First-principles data

crystal & method & remark & result \\
\hline
the reaction cyclo[C(CCH)CHCHCHCHCH]* + O* → cyclo[C(CCH)CCHCHCHCH]* + OH* on Mo(110) & harmonic transition-state theory on rev-vdW-DF2 & this method missed its lab check on barriers & log10 of the forward rate constant in site⁻¹ s⁻¹ at 200 °C and unit coverages -4.6; log10 of the forward rate constant in site⁻¹ s⁻¹ at 300 °C and unit coverages -1.5; log10 of the forward rate constant in site⁻¹ s⁻¹ at 400 °C and unit coverages 0.6; common logarithm of the rate constant of the back reaction in s⁻¹ per site, at 300 °C and unit coverages 9.5 \\
CH2NCH2* → CH2N* + CH2* on N/Ti-terminated TiN(100) & harmonic transition-state theory on r2SCAN+rVV10//rev-vdW-DF2 & the same calculation in rev-vdW-DF2 missed its lab check on barriers & log10(k1/s⁻¹), forward step, T = 200 °C -5.0; log10(k1/s⁻¹), forward step, T = 300 °C -1.6; log10(k1/s⁻¹), forward step, T = 400 °C 0.8; common logarithm of the rate constant of the back reaction in s⁻¹ per site, at 300 °C and unit coverages 5.8 \\